Relaxed structures from a DFT study of interstitial O near the interface of amorphous SiO2 on amorphous InGaZnO4 (model 2)

They can include metastable forms and reference structures, such as a clean host or a free molecule. Learned potentials proposed many of the starting structures, and made any amorphous part.

A periodic cell (Ga20In20O151Si35Zn20), relaxed in r2SCAN:
246
Lattice="11 0 0 0 11 0 0 0 26.7144" pbc="T T T"
O 6.958 1.48 0.142
In 8.379 5.818 0.124
In 10.94 9.037 0.051
O 3.471 9.071 0.139
Zn 8.978 1.185 0.256
Zn 10.677 3.527 0.612
O 7.201 3.983 0.559
O 6.679 6.943 0.724
O 6.736 9.517 0.89
Zn 5.852 0.217 0.97
O 9.697 10.556 0.987
Ga 2.492 10.529 1.096
Zn 2.604 7.58 1.23
O 9.671 7.798 1.265
Zn 2.294 2.543 1.683
O 3.916 6.281 1.658
O 4.176 0.088 1.765
O 9.491 2.448 1.823
O 1.37 9.186 1.793
O 0.968 4.085 2.009
O 8.989 5.353 2.148
O 1.567 0.852 2.157
In 8.429 9.248 2.243
Zn 10.617 6.594 2.413
Zn 10.501 0.737 2.458
In 7.819 3.479 2.64
In 5.688 6.686 2.562
O 3.568 3.39 2.737
O 1.428 6.849 2.949
In 2.784 5.24 3.136
O 6.543 1.999 3.35
O 7.427 7.683 3.427
Ga 4.514 10.34 3.445
O 8.869 10.833 3.527
Ga 1.544 8.617 3.621
In 10.948 3.608 3.744
O 3.417 8.89 3.718
O 6.645 5.137 3.754
O 6.306 10.207 3.757
Zn 4.765 2.515 3.945
Ga 8.396 6.02 3.904
Zn 1.871 0.846 4.249
O 0.12 1.651 4.26
O 4.328 6.444 4.323
O 9.077 4.091 4.436
O 9.994 6.778 4.447
O 3.825 0.722 4.468
Ga 7.301 0.693 4.459
O 0.84 10.028 4.628
Zn 10.045 0.058 5.132
O 1.387 4.641 5.083
Zn 6.879 8.746 5.104
O 4.266 3.831 5.33
Ga 5.411 5.346 5.37
Ga 3.627 7.824 5.423
O 1.727 7.797 5.56
O 8.633 1.335 5.656
O 4.938 9.069 5.959
O 6.919 3.412 6.084
Ga 2.62 3.621 6.122
In 0.181 6.293 6.119
O 6.691 6.942 6.115
O 8.383 9.549 6.093
O 6.205 0.741 6.264
O 2.315 1.786 6.3
In 4.226 0.103 6.472
In 9.062 3.23 6.465
Ga 1.04 9.475 6.47
O 6.4 4.604 6.769
O 4.02 6.611 6.923
O 10.93 10.959 6.964
O 9.4 5.311 7.056
Zn 7.972 0.312 7.265
O 2.639 9.905 7.271
Ga 0.857 1.457 7.443
Ga 7.684 5.954 7.364
Zn 5.518 7.845 7.447
Zn 6.216 2.285 7.534
O 10.915 3.044 7.487
O 10.873 8.29 7.475
Ga 9.077 8.83 7.598
O 2.805 4.089 7.897
O 8.133 2.201 8.208
O 1.081 6.06 8.159
Ga 3.016 5.941 8.31
O 8.226 7.447 8.462
O 4.441 0.647 8.562
Zn 3.366 2.48 8.845
Zn 0.226 4.413 8.839
O 8.412 10.116 8.809
O 1.686 1.394 9.091
O 5.453 2.997 9.126
O 7.257 5.255 9.121
O 5.406 8.732 9.069
Ga 0.697 7.781 9.22
In 3.536 9.732 9.152
O 2.62 7.713 9.485
O 4.213 5.724 9.767
Ga 8.668 2.659 9.88
Ga 5.72 4.636 9.923
Ga 8.782 6.127 9.855
O 0.561 9.544 10.038
Zn 9.885 10.54 10.03
O 10.024 1.466 10.241
O 9.541 4.345 10.206
O 10.398 7.018 10.261
In 7.081 8.899 10.274
In 5.222 1.289 10.521
Ga 0.763 1.956 10.547
O 1.069 3.814 10.79
O 3.61 2.572 10.851
Ga 3.752 7.065 11.077
O 3.54 10.6 11.051
O 7.409 2.128 11.151
O 7.942 7.09 11.213
O 6.137 10.581 11.32
O 8.776 9.706 11.527
Ga 2.77 3.927 11.645
In 1.612 10.1 11.75
O 5.911 4.714 11.771
O 5.349 7.831 11.841
Zn 10.596 4.654 11.946
O 0.982 1.091 12.134
O 3.028 5.69 12.209
O 2.753 8.257 12.223
In 9.697 7.921 12.273
In 7.69 0.373 12.425
Zn 6.949 3.362 12.685
In 4.454 9.605 12.739
In 6.725 6.388 12.779
O 10.828 6.28 12.879
Zn 1.518 7.043 13.144
O 0.348 9.043 13.302
O 2.6 3.441 13.419
O 6.183 1.8 13.471
O 8.103 4.718 13.542
O 10.363 3.448 13.623
O 2.488 10.45 13.8
O 9.011 0.709 13.868
In 0.983 2.103 13.911
O 8.197 7.564 13.852
O 5.612 10.441 14.205
In 3.507 5.083 14.253
O 5.31 6.233 14.412
Si 1.175 9.84 14.49
Si 9.195 4.084 14.591
Si 5.63 0.962 14.754
O 0.207 0.062 14.999
O 2.211 6.508 15.067
O 4.179 1.523 15.24
Si 9.563 10.973 15.16
O 8.317 3.016 15.444
Si 8.198 8.1 15.376
O 9.022 9.477 15.357
O 4.056 8.239 15.63
O 1.675 2.487 15.745
Si 5.332 7.244 15.717
O 9.874 5.004 15.763
O 6.63 8.161 15.81
O 1.458 8.908 15.77
O 6.625 1.126 16.041
Si 3.203 2.418 16.145
O 3.926 3.986 16.145
Si 2.55 7.762 16.058
O 9.22 0.782 16.508
Si 8.003 1.841 16.503
O 8.874 7.217 16.529
O 5.137 6.221 16.959
Si 9.417 5.818 17.095
Si 4.677 4.748 17.431
O 2.572 7.504 17.638
O 3.199 1.971 17.683
O 5.93 3.887 17.889
O 8.262 5.04 17.92
O 7.974 2.401 18.016
O 10.578 6.16 18.167
O 0.765 0.791 18.388
Si 7.416 3.816 18.54
O 3.632 4.848 18.631
Si 2.03 1.783 18.781
Si 2.586 7.922 19.203
O 9.867 9.785 19.233
O 1.397 3.193 19.256
Si 10.86 0.06 19.538
O 3.004 9.459 19.46
Si 10.863 6.557 19.721
O 1.133 7.547 19.777
O 2.893 1.09 19.966
O 3.65 7.043 20.024
Si 3.802 5.449 20.138
O 7.392 3.86 20.151
O 9.931 1.152 20.318
O 9.687 7.44 20.426
O 0.137 5.162 20.519
Si 2.558 10.614 20.522
Si 9.283 9.005 20.582
O 0.96 10.51 20.607
Si 1.263 3.995 20.659
O 5.272 5.228 20.688
O 7.689 9.064 20.937
O 2.668 4.729 21.024
Si 6.489 4.442 21.373
O 7.752 0.56 21.833
Si 9.376 0.613 21.755
O 0.982 2.874 21.788
O 9.811 10.003 21.807
O 3.18 10.507 21.979
O 5.843 3.243 22.238
Si 7.224 10.039 22.186
O 7.301 5.476 22.276
O 5.633 9.898 22.295
O 10 1.547 22.91
Si 4.391 10.627 23.02
Si 0.425 2.281 23.175
O 4.878 1.113 23.407
O 9.579 5.014 23.408
O 8.759 7.432 23.357
Si 8.221 5.904 23.536
Si 5.292 2.651 23.619
O 7.832 9.781 23.675
O 1.329 1.224 24.024
O 3.925 3.378 24.169
O 0.423 3.493 24.228
O 0.901 6.019 24.275
Si 8.835 8.701 24.365
O 3.86 9.932 24.365
Si 10.736 4.912 24.505
O 6.448 2.873 24.747
O 3.171 7.371 24.794
O 10.283 9.182 24.818
O 7.536 5.676 24.951
Si 2.017 6.391 25.387
O 5.535 8.336 25.44
Si 3.954 8.678 25.369
Si 1.161 1.283 25.651
Si 3.432 3.539 25.703
O 8.115 8.254 25.775
O 2.72 4.975 25.899
O 10.195 4.927 26.056
O 10.745 1.85 26.207
O 2.343 2.377 26.23
O 1.487 10.825 26.257
Si 6.345 2.947 26.373
Si 6.694 8.288 26.531
O 4.734 3.193 26.644
O 1.258 7.164 26.586

A periodic cell (Ga20In20O151Si35Zn20, charge -1, net moment 1 μB), relaxed in r2SCAN:
246
Lattice="11 0 0 0 11 0 0 0 26.7144" pbc="T T T"
In 0.021 9.051 0.046
In 8.412 5.787 0.116
O 3.521 9.043 0.144
Zn 8.961 1.197 0.293
O 7.305 3.873 0.451
Zn 10.793 3.535 0.584
O 6.709 6.916 0.739
O 6.782 9.49 0.926
Zn 6.064 0.32 1.047
O 9.743 10.554 0.951
Ga 2.604 10.526 1.111
Zn 2.658 7.557 1.242
O 9.757 7.771 1.236
Zn 2.4 2.548 1.733
O 3.947 6.237 1.696
O 4.301 0.053 1.774
O 1.46 9.194 1.813
O 9.706 2.49 1.868
O 1.089 4.105 2.006
O 9.06 5.314 2.096
O 1.663 0.851 2.165
O 7.331 1.257 2.234
In 8.508 9.178 2.208
Zn 10.611 0.668 2.43
Zn 10.694 6.567 2.386
In 7.856 3.381 2.546
In 5.7 6.687 2.598
O 3.589 3.335 2.95
O 1.485 6.85 2.948
In 2.816 5.229 3.195
O 7.458 7.648 3.449
Ga 4.593 10.29 3.457
O 6.725 5.086 3.626
Ga 1.663 8.602 3.638
O 9.134 10.621 3.557
In 10.983 3.54 3.679
O 3.565 8.768 3.707
Ga 8.457 5.958 3.83
O 6.376 10.203 3.85
O 6.579 2.326 3.97
Ga 7.543 0.652 4.086
Zn 4.691 2.391 4.178
Zn 1.908 0.817 4.287
O 0.158 1.609 4.28
O 9.114 4.055 4.386
O 4.412 6.26 4.423
O 10.034 6.731 4.406
O 3.835 0.602 4.525
O 0.966 10.005 4.65
O 1.477 4.615 5.068
Zn 6.867 8.685 5.127
Zn 10.102 0.056 5.204
Ga 5.703 5.128 5.322
Ga 3.71 7.702 5.476
O 8.567 1.256 5.567
O 1.785 7.755 5.551
O 4.468 3.71 5.659
O 5.005 8.993 6.007
In 0.232 6.293 6.075
O 6.622 6.717 6.137
O 8.282 9.534 6.139
Ga 2.675 3.63 6.178
O 2.343 1.791 6.331
In 8.964 3.175 6.343
O 6.998 4.209 6.421
O 6.045 0.99 6.493
Ga 1.084 9.441 6.481
In 4.247 0.057 6.573
O 10.973 10.932 6.967
O 9.522 5.28 7.091
O 3.941 6.658 7.066
Zn 7.741 0.317 7.199
Zn 6.115 2.706 7.346
Ga 7.71 5.765 7.323
O 2.664 9.843 7.311
Ga 0.848 1.469 7.428
O 10.824 2.985 7.371
Zn 5.542 7.728 7.511
O 10.849 8.297 7.456
Ga 9.035 8.812 7.6
O 2.726 4.09 7.954
O 8.046 2.251 8.109
O 1.023 6.084 8.179
Ga 2.928 5.929 8.387
O 8.191 7.367 8.367
Zn 10.893 4.508 8.567
O 4.295 0.605 8.69
O 8.343 10.104 8.798
Zn 3.28 2.467 8.898
O 1.576 1.434 9.121
O 5.358 3.059 9.073
O 7.152 5.229 9.087
O 5.387 8.704 9.092
Ga 0.624 7.79 9.228
In 3.506 9.678 9.222
O 2.529 7.719 9.584
Ga 8.568 2.696 9.785
O 4.117 5.736 9.849
Ga 8.674 6.169 9.828
Ga 5.616 4.649 9.951
O 0.476 9.554 10.049
Zn 9.825 10.573 9.985
O 9.472 4.381 10.132
O 9.898 1.499 10.242
O 10.297 7.056 10.264
In 7.032 8.977 10.286
In 5.227 1.324 10.463
Ga 0.635 1.995 10.564
O 3.622 2.592 10.891
O 1.009 3.789 10.927
O 7.325 2.18 11.1
O 3.469 10.552 11.118
Ga 3.649 7.069 11.159
O 7.843 7.137 11.187
O 6.093 10.623 11.342
O 8.733 9.75 11.527
Ga 2.714 3.892 11.7
O 5.861 4.745 11.788
In 1.532 10.101 11.761
Zn 10.549 4.695 11.902
O 5.244 7.846 11.916
O 0.876 1.083 12.136
In 9.634 7.955 12.247
O 2.937 5.671 12.268
O 2.652 8.246 12.315
In 7.674 0.437 12.393
Zn 6.898 3.391 12.68
In 6.661 6.426 12.779
In 4.368 9.625 12.803
O 10.723 6.3 12.886
Zn 1.419 7.024 13.189
O 0.261 9.069 13.328
O 6.185 1.816 13.487
O 2.61 3.402 13.481
O 8.064 4.748 13.528
O 10.328 3.473 13.626
O 8.136 7.601 13.844
O 2.418 10.483 13.832
O 8.979 0.757 13.862
In 0.939 2.111 13.906
O 5.554 10.462 14.246
In 3.464 5.09 14.273
O 5.28 6.215 14.443
Si 1.108 9.854 14.505
Si 9.159 4.116 14.575
Si 5.604 0.987 14.764
O 0.15 0.071 15.032
O 2.149 6.494 15.103
Si 9.508 0.011 15.157
O 4.158 1.565 15.242
O 8.27 3.06 15.438
Si 8.148 8.132 15.367
O 8.922 9.534 15.353
O 4.009 8.235 15.615
Si 5.288 7.243 15.727
O 1.622 2.462 15.763
O 9.837 5.036 15.754
O 6.589 8.153 15.837
O 1.407 8.907 15.776
O 6.59 1.16 16.059
Si 3.155 2.429 16.143
Si 2.503 7.766 16.057
O 3.855 4.009 16.173
O 9.183 0.826 16.507
Si 7.969 1.885 16.497
O 8.882 7.274 16.508
O 5.081 6.241 16.985
Si 9.38 5.858 17.076
Si 4.625 4.765 17.444
O 2.548 7.523 17.64
O 3.181 1.978 17.685
O 5.883 3.899 17.883
O 8.188 5.107 17.875
O 7.959 2.457 18.008
O 10.53 6.157 18.177
O 0.761 0.807 18.417
Si 7.379 3.867 18.511
O 3.606 4.873 18.665
Si 2.03 1.798 18.798
Si 2.548 7.954 19.198
O 1.41 3.213 19.276
O 9.882 9.792 19.258
O 2.974 9.491 19.444
Si 10.863 0.075 19.569
Si 10.842 6.566 19.722
O 1.088 7.587 19.758
O 2.902 1.109 19.982
O 3.595 7.084 20.045
O 7.376 3.921 20.119
Si 3.795 5.497 20.158
O 9.926 1.159 20.348
O 9.667 7.44 20.44
O 0.161 5.183 20.526
Si 2.564 10.632 20.534
Si 9.289 9.012 20.604
O 0.966 10.543 20.644
Si 1.284 4.012 20.681
O 5.291 5.352 20.672
O 7.697 9.086 20.956
O 2.689 4.746 21.058
Si 6.464 4.482 21.341
Si 9.398 0.616 21.793
O 1.001 2.881 21.799
O 9.827 10.003 21.829
O 7.775 0.571 21.884
O 3.207 10.488 21.977
O 5.719 3.266 22.097
Si 7.249 10.045 22.225
O 7.311 5.43 22.301
O 5.66 9.9 22.321
O 10.047 1.538 22.94
Si 4.41 10.634 23.027
Si 0.471 2.28 23.198
O 4.878 1.137 23.364
O 9.626 5.028 23.404
O 8.76 7.427 23.351
Si 5.246 2.694 23.519
Si 8.249 5.891 23.538
O 7.867 9.771 23.702
O 1.388 1.23 24.041
O 3.876 3.378 24.112
O 0.469 3.504 24.232
O 0.963 6.023 24.262
Si 8.865 8.679 24.384
O 3.898 9.942 24.379
Si 10.788 4.927 24.5
O 6.441 3.034 24.561
O 3.229 7.375 24.778
O 10.328 9.134 24.814
O 7.573 5.668 24.954
Si 2.079 6.395 25.378
O 5.588 8.334 25.445
Si 4.01 8.678 25.374
Si 1.217 1.281 25.675
Si 3.476 3.534 25.675
O 8.152 8.229 25.793
O 2.784 4.98 25.893
O 10.258 4.942 26.049
O 10.798 1.842 26.207
O 2.397 2.386 26.248
Si 6.427 2.912 26.189
O 1.564 10.824 26.275
O 7.017 1.396 26.418
O 4.818 3.171 26.551
O 1.322 7.167 26.576
Si 6.731 8.276 26.558

A periodic cell (Ga20In20O151Si35Zn20, net moment 2 μB), relaxed in r2SCAN:
246
Lattice="11 0 0 0 11 0 0 0 26.7144" pbc="T T T"
In 0.016 9.041 0.036
In 8.4 5.783 0.106
O 3.506 9.055 0.145
Zn 8.968 1.178 0.237
O 7.291 3.873 0.453
Zn 10.759 3.535 0.576
O 6.712 6.921 0.747
O 6.766 9.489 0.945
Zn 6.042 0.317 1.004
O 9.729 10.547 0.952
Ga 2.586 10.534 1.104
Zn 2.653 7.569 1.235
O 9.76 7.762 1.237
Zn 2.369 2.567 1.681
O 3.937 6.248 1.697
O 4.286 0.066 1.762
O 1.448 9.206 1.817
O 9.687 2.48 1.874
O 1.057 4.119 1.999
O 9.046 5.308 2.099
O 1.643 0.868 2.176
O 7.264 1.28 2.233
In 8.512 9.16 2.193
Zn 10.592 0.671 2.41
Zn 10.694 6.541 2.37
In 7.834 3.38 2.542
In 5.695 6.687 2.592
O 3.558 3.346 2.906
O 1.473 6.857 2.953
In 2.796 5.237 3.181
Ga 4.581 10.288 3.427
O 7.451 7.652 3.457
O 6.714 5.08 3.624
Ga 1.648 8.607 3.634
O 9.115 10.626 3.556
In 10.96 3.529 3.661
O 3.552 8.776 3.712
Ga 8.448 5.957 3.826
O 6.343 10.212 3.902
Ga 7.538 0.637 4.037
O 6.561 2.309 4.021
Zn 4.673 2.425 4.103
Zn 1.872 0.818 4.252
O 0.107 1.606 4.313
O 9.094 4.028 4.389
O 4.403 6.258 4.422
O 10.03 6.708 4.409
O 3.833 0.622 4.493
O 0.956 10.008 4.655
O 1.475 4.595 5.06
Zn 6.861 8.682 5.138
Zn 10.053 0.059 5.217
Ga 5.691 5.123 5.316
Ga 3.697 7.695 5.471
O 8.444 1.22 5.618
O 4.469 3.688 5.644
O 1.774 7.758 5.559
O 4.96 9.014 6.026
In 0.233 6.272 6.071
O 6.619 6.712 6.131
Ga 2.676 3.615 6.164
O 8.264 9.527 6.171
O 2.357 1.76 6.328
In 8.979 3.161 6.341
O 6.995 4.204 6.417
In 4.108 0.044 6.501
Ga 1.043 9.428 6.48
O 5.96 0.939 6.856
O 10.939 10.934 6.963
O 9.521 5.256 7.087
O 3.944 6.657 7.061
Zn 7.799 0.298 7.301
Ga 7.716 5.761 7.319
Ga 0.853 1.447 7.433
Zn 6.16 2.785 7.426
O 10.842 2.971 7.366
O 2.599 9.864 7.354
Zn 5.548 7.723 7.5
O 10.836 8.285 7.461
Ga 9.027 8.788 7.621
O 2.74 4.095 7.933
O 8.06 2.256 8.125
O 1.023 6.072 8.169
Ga 2.929 5.935 8.384
O 8.183 7.342 8.371
O 4.362 0.614 8.629
Zn 10.902 4.495 8.575
O 8.353 10.075 8.835
Zn 3.29 2.517 8.914
O 1.631 1.424 9.106
O 5.349 3.066 9.121
O 7.167 5.197 9.082
O 5.406 8.694 9.083
Ga 0.625 7.781 9.229
In 3.531 9.631 9.204
O 2.534 7.699 9.568
Ga 8.597 2.682 9.81
O 4.129 5.733 9.843
Ga 8.684 6.147 9.833
Ga 5.637 4.669 9.978
Zn 9.822 10.556 10.037
O 9.49 4.368 10.138
O 0.479 9.541 10.053
O 9.949 1.488 10.191
O 10.298 7.048 10.255
In 7.019 8.941 10.33
In 5.234 1.34 10.508
Ga 0.677 1.99 10.551
O 3.599 2.565 10.902
O 1.034 3.792 10.899
O 7.35 2.157 11.112
O 3.485 10.568 11.058
Ga 3.677 7.061 11.16
O 7.857 7.107 11.193
O 6.085 10.621 11.337
O 8.719 9.731 11.556
Ga 2.726 3.903 11.706
In 1.551 10.107 11.744
O 5.875 4.739 11.805
Zn 10.579 4.686 11.909
O 5.283 7.856 11.891
O 0.896 1.085 12.126
O 2.965 5.678 12.272
In 9.651 7.941 12.256
O 2.691 8.261 12.287
In 7.641 0.404 12.446
Zn 6.938 3.389 12.69
In 6.684 6.417 12.803
In 4.381 9.632 12.788
O 10.765 6.3 12.871
Zn 1.449 7.047 13.199
O 0.299 9.061 13.315
O 6.168 1.832 13.479
O 2.619 3.408 13.478
O 8.093 4.752 13.521
O 10.35 3.478 13.62
O 8.16 7.595 13.846
O 2.448 10.485 13.801
O 8.997 0.764 13.851
In 0.953 2.111 13.906
O 5.596 10.475 14.21
In 3.474 5.089 14.29
O 5.287 6.228 14.437
Si 1.138 9.861 14.49
Si 9.184 4.12 14.577
Si 5.612 0.994 14.765
O 0.174 0.081 15.001
Si 9.531 0.017 15.147
O 2.172 6.518 15.095
O 4.162 1.543 15.255
O 8.949 9.537 15.333
O 8.289 3.059 15.424
Si 8.173 8.135 15.37
O 4.034 8.251 15.616
Si 5.306 7.251 15.73
O 1.637 2.464 15.759
O 9.855 5.041 15.753
O 6.612 8.157 15.83
O 1.439 8.931 15.768
O 6.613 1.163 16.044
Si 2.527 7.785 16.062
Si 3.166 2.424 16.154
O 3.874 4.001 16.17
O 9.206 0.83 16.496
Si 7.99 1.889 16.492
O 8.909 7.28 16.509
O 5.094 6.239 16.976
Si 9.395 5.86 17.08
Si 4.637 4.765 17.447
O 2.562 7.536 17.64
O 3.183 1.981 17.695
O 5.893 3.897 17.887
O 8.192 5.11 17.862
O 7.976 2.462 18
O 10.539 6.153 18.184
O 0.76 0.814 18.418
Si 7.391 3.869 18.51
O 3.607 4.881 18.655
Si 2.027 1.804 18.806
Si 2.555 7.963 19.202
O 1.407 3.22 19.277
O 9.875 9.8 19.256
O 2.981 9.499 19.449
Si 10.859 0.08 19.568
Si 10.848 6.574 19.728
O 1.092 7.598 19.752
O 2.896 1.117 19.993
O 3.598 7.087 20.046
O 7.392 3.925 20.118
Si 3.799 5.5 20.152
O 9.924 1.166 20.347
O 9.67 7.447 20.441
O 0.169 5.196 20.536
Si 2.558 10.636 20.538
Si 9.286 9.018 20.602
O 0.961 10.543 20.642
Si 1.288 4.021 20.682
O 5.3 5.35 20.651
O 7.693 9.087 20.957
O 2.699 4.745 21.055
Si 6.469 4.486 21.332
Si 9.39 0.622 21.789
O 1 2.894 21.803
O 9.819 10.009 21.83
O 7.768 0.576 21.882
O 3.194 10.491 21.986
O 5.721 3.272 22.092
Si 7.242 10.049 22.22
O 7.304 5.44 22.299
O 5.652 9.903 22.32
O 10.038 1.545 22.939
Si 4.405 10.639 23.025
Si 0.461 2.287 23.192
O 4.873 1.142 23.363
O 9.613 5.029 23.41
O 8.757 7.432 23.361
Si 5.243 2.698 23.508
Si 8.238 5.897 23.537
O 7.854 9.777 23.703
O 1.377 1.234 24.037
O 3.874 3.384 24.107
O 0.456 3.501 24.241
O 0.954 6.022 24.268
Si 8.854 8.69 24.383
O 3.897 9.954 24.386
Si 10.778 4.927 24.499
O 6.437 3.035 24.558
O 3.218 7.382 24.784
O 10.316 9.152 24.816
O 7.556 5.677 24.952
Si 2.072 6.395 25.379
Si 3.999 8.687 25.372
O 5.575 8.336 25.459
Si 1.204 1.286 25.664
Si 3.473 3.538 25.667
O 8.146 8.247 25.802
O 2.782 4.983 25.897
O 10.245 4.945 26.051
O 10.783 1.839 26.209
O 2.383 2.393 26.247
Si 6.42 2.913 26.182
O 1.547 10.833 26.28
O 7.023 1.397 26.415
O 4.809 3.159 26.549
O 1.314 7.164 26.582
Si 6.724 8.279 26.562

A periodic cell (Ga20In20O151Si35Zn20, charge +1, net moment 1 μB), relaxed in r2SCAN:
246
Lattice="11 0 0 0 11 0 0 0 26.7144" pbc="T T T"
In 0.03 9.012 -0.001
O 6.976 1.444 0.114
In 8.424 5.809 0.054
O 3.533 9.047 0.147
Zn 9.007 1.126 0.173
O 7.253 3.958 0.491
Zn 10.699 3.489 0.575
O 6.738 6.927 0.732
Zn 5.859 0.167 0.903
O 6.79 9.489 0.896
O 9.75 10.508 0.917
Ga 2.557 10.505 1.098
Zn 2.678 7.554 1.228
O 9.775 7.743 1.215
Zn 2.335 2.575 1.638
O 9.507 2.373 1.746
O 3.983 6.234 1.669
O 4.239 0.039 1.807
O 1.426 9.182 1.806
O 0.983 4.081 1.979
O 1.627 0.862 2.128
O 9.067 5.329 2.07
In 8.539 9.159 2.161
Zn 10.594 0.722 2.342
Zn 10.754 6.488 2.283
In 7.893 3.482 2.519
In 5.733 6.695 2.57
O 3.506 3.31 2.906
O 1.513 6.824 2.911
In 2.867 5.24 3.175
O 6.608 2.022 3.301
O 7.486 7.682 3.435
O 9.012 10.775 3.431
Ga 4.567 10.269 3.49
O 6.76 5.103 3.635
Ga 1.612 8.582 3.623
O 3.518 8.772 3.679
In 0.073 3.6 3.772
Ga 8.5 6.017 3.8
O 6.363 10.234 3.849
Zn 4.808 2.413 3.958
Ga 7.519 0.661 4.143
Zn 1.888 0.827 4.183
O 0.122 1.622 4.23
O 9.143 4.047 4.353
O 4.435 6.297 4.39
O 10.101 6.7 4.383
O 3.839 0.648 4.486
O 0.9 10.017 4.624
Zn 10.066 0.066 5.103
O 1.547 4.619 5.057
Zn 6.897 8.723 5.148
Ga 5.709 5.182 5.304
Ga 3.686 7.724 5.439
O 4.539 3.687 5.492
O 1.763 7.776 5.514
O 8.482 1.318 5.608
O 4.919 9.073 5.96
O 8.445 9.496 6.044
Ga 2.777 3.609 6.113
In 0.255 6.308 6.102
O 6.624 6.789 6.118
O 2.34 1.775 6.291
In 9.023 3.278 6.329
O 5.838 1.37 6.411
O 7.033 4.281 6.39
In 3.974 0.114 6.534
Ga 0.993 9.458 6.46
O 10.874 0.001 6.925
O 6.33 0.247 6.995
O 3.959 6.674 7.015
O 9.526 5.332 7.094
O 10.878 3.052 7.324
Ga 7.715 5.844 7.32
O 2.534 9.849 7.35
Zn 8.327 0.443 7.415
Ga 0.833 1.494 7.409
Zn 5.512 7.811 7.468
O 10.866 8.281 7.458
Zn 6.298 2.961 7.559
Ga 9.05 8.775 7.585
O 2.871 4.097 7.871
O 8.133 2.33 8.129
O 1.071 6.058 8.168
Ga 2.978 5.938 8.362
O 8.156 7.389 8.388
O 4.288 0.613 8.602
Zn 10.946 4.507 8.64
O 8.484 10.074 8.812
Zn 3.298 2.501 8.889
O 1.607 1.459 9.069
O 7.171 5.197 9.062
O 5.404 8.741 9.069
O 5.384 3.035 9.175
Ga 0.668 7.79 9.24
In 3.508 9.675 9.215
O 2.572 7.706 9.555
O 4.16 5.739 9.826
Ga 8.695 6.153 9.833
Ga 8.621 2.697 9.869
Ga 5.652 4.665 10.007
O 9.498 4.383 10.146
O 0.556 9.552 10.055
Zn 9.881 10.527 10.101
O 9.97 1.479 10.152
O 10.306 7.069 10.224
In 7.025 8.925 10.322
In 5.149 1.27 10.515
Ga 0.692 1.99 10.547
O 3.566 2.575 10.875
O 1.022 3.81 10.854
O 7.377 2.163 11.133
O 3.521 10.586 11.101
Ga 3.695 7.062 11.152
O 7.866 7.095 11.195
O 6.116 10.613 11.311
O 8.727 9.716 11.548
Ga 2.709 3.914 11.693
O 5.881 4.738 11.822
In 1.58 10.113 11.781
Zn 10.583 4.671 11.934
O 5.304 7.854 11.877
O 0.9 1.09 12.121
O 2.977 5.679 12.257
In 9.654 7.934 12.271
O 2.71 8.259 12.286
In 7.637 0.404 12.448
Zn 6.942 3.381 12.704
In 6.692 6.412 12.817
In 4.392 9.601 12.819
O 10.784 6.303 12.852
Zn 1.465 7.049 13.205
O 0.31 9.05 13.322
O 6.16 1.823 13.472
O 2.588 3.416 13.459
O 8.098 4.749 13.524
O 10.347 3.469 13.616
O 9.007 0.744 13.843
O 8.164 7.589 13.848
O 2.449 10.471 13.823
In 0.946 2.099 13.917
O 5.62 10.465 14.204
In 3.471 5.075 14.29
O 5.278 6.226 14.433
Si 1.136 9.847 14.511
Si 9.183 4.111 14.582
Si 5.612 0.987 14.764
O 0.174 0.073 15.006
Si 9.529 0.003 15.148
O 2.173 6.509 15.091
O 4.155 1.526 15.239
O 8.954 9.521 15.335
O 8.289 3.046 15.421
Si 8.17 8.124 15.377
O 4.027 8.245 15.621
Si 5.3 7.242 15.733
O 1.642 2.464 15.758
O 9.86 5.03 15.752
O 6.606 8.149 15.824
O 1.431 8.914 15.786
O 6.608 1.161 16.044
Si 2.524 7.769 16.074
Si 3.171 2.407 16.153
O 3.886 3.981 16.164
O 9.201 0.817 16.493
Si 7.989 1.878 16.494
O 8.895 7.261 16.512
O 5.087 6.226 16.974
Si 9.405 5.848 17.083
Si 4.646 4.746 17.445
O 2.563 7.509 17.649
O 3.189 1.95 17.687
O 5.912 3.893 17.879
O 8.221 5.091 17.885
O 7.983 2.445 18.002
O 10.563 6.159 18.166
O 0.76 0.781 18.404
Si 7.404 3.853 18.517
O 3.617 4.839 18.657
Si 2.026 1.773 18.793
Si 2.573 7.922 19.216
O 9.868 9.776 19.245
O 1.399 3.189 19.255
O 2.992 9.459 19.468
Si 10.857 0.053 19.555
Si 10.853 6.549 19.721
O 1.118 7.544 19.783
O 2.889 1.087 19.983
O 3.635 7.043 20.04
O 7.393 3.892 20.125
Si 3.791 5.451 20.158
O 9.925 1.14 20.34
O 9.675 7.425 20.43
O 0.131 5.152 20.515
Si 2.553 10.608 20.535
Si 9.282 8.992 20.589
O 0.955 10.51 20.631
Si 1.26 3.99 20.656
O 5.262 5.241 20.709
O 7.688 9.057 20.946
O 2.658 4.726 21.044
Si 6.497 4.453 21.355
Si 9.385 0.594 21.777
O 0.979 2.86 21.779
O 9.809 9.981 21.824
O 7.761 0.55 21.873
O 3.18 10.484 21.991
O 5.87 3.239 22.214
Si 7.233 10.023 22.199
O 7.332 5.476 22.252
O 5.642 9.879 22.307
O 10.029 1.512 22.939
Si 4.399 10.615 23.015
Si 0.454 2.257 23.169
O 8.809 7.416 23.346
O 4.88 1.108 23.386
O 9.617 4.996 23.394
Si 8.258 5.892 23.503
Si 5.313 2.638 23.584
O 7.837 9.749 23.692
O 1.384 1.208 24.011
O 3.958 3.377 24.154
O 0.465 3.47 24.226
O 0.946 6.004 24.269
Si 8.873 8.685 24.35
O 3.894 9.932 24.383
Si 10.78 4.893 24.482
O 6.471 2.843 24.716
O 3.217 7.359 24.791
O 10.321 9.176 24.793
O 7.554 5.662 24.912
Si 2.065 6.373 25.374
O 5.581 8.322 25.438
Si 4 8.665 25.363
Si 1.218 1.256 25.633
Si 3.474 3.529 25.685
O 8.169 8.221 25.774
O 2.764 4.963 25.902
O 10.242 4.911 26.037
O 10.797 1.806 26.189
O 2.387 2.365 26.229
Si 6.376 2.915 26.334
O 1.559 10.803 26.252
Si 6.742 8.263 26.522
O 4.769 3.176 26.64
O 1.319 7.148 26.585
